formula, space group, system, functional, remark, conduction-band effective mass [m_e]
ZrSnS3Te, P1, 3 + 3 superlattice, GGA-PBEsol, -, 1.30
ordered Cd0.5Zn0.5Se0.25Te0.75, Pmm2, -, GGA-PBE, -, 0.06
LiCuClBr, Pm, "m/n superlattice, m = 1, n = 1", GGA-PBEsol, -, 0.28
thiogallate-type CdAl2S4, -, -, GGA-PBE, -, 0.26
ordered In0.5Ga0.25Al0.25P, Pmm2, -, GLLB-SC, doubtful, 0.35
ordered LaTeBr0.5Cl0.5, Pmc2_1, "m/n superlattice, m = 1, n = 1", GGA-PBE, -, 0.56
ordered Cd0.5Mg0.5S0.5Se0.5, P3m1, -, GGA-PBEsol, -, 0.16
ordered In0.75Ga0.25Te0.5S0.5, P3m1, -, optB86b-vdW, -, 0.11
YTlOSe, Pmm2, -, GGA-PBE, -, 0.45
ordered Hg0.5Mg0.5Se, P6_3mc, -, GGA-PBEsol, doubtful: the gap is so narrow that the bands may be inverted, 0.04
ordered Al0.5Ga0.5P0.5As0.5, P-4m2, "m/n superlattice, m = 4, n = 4", GLLB-SC, -, 0.34
ordered Zn0.5Cd0.5CO3, R32, "m/n superlattice, m = 2, n = 2", PBE+D3(BJ), -, 0.71
ordered Zn0.5Cd0.5Se0.5Te0.5, Pmm2, "m/n superlattice, m = 3, n = 3", GGA-PBEsol, -, 0.06
ordered SrZr0.5Ti0.5O3, P4/mmm, "m/n superlattice, m = 1, n = 1", r²SCAN, doubtful, 0.73
ordered Cd0.25Mg0.25Zn0.5S, P-42m, -, GGA-PBE, -, 0.18
La2ScAlO6, P4/mmm, "m/n superlattice, m = 2, n = 2", GGA-PBE, -, 0.70